Calculated properties

According to rev-vdW-DF2, the SiH3SiH2 adsorbate on Mo(110) precovered with acetylacetonate (acac) at an areal density of 2.3 nm⁻² (1.75 nm² cell, acac: acetylacetonate) (remark: an adsorbed state may be short-lived; the layer has a lower arrangement that the search missed) has a minimum adsorbate–surface Si–Mo distance of 2.50 angstrom, a minimum adsorbate–surface H–Mo distance of 1.85 angstrom, a longest Si–H bond in the adsorbed species of 1.75 angstrom and a Si–Si bond length in the adsorbate of 2.35 angstrom.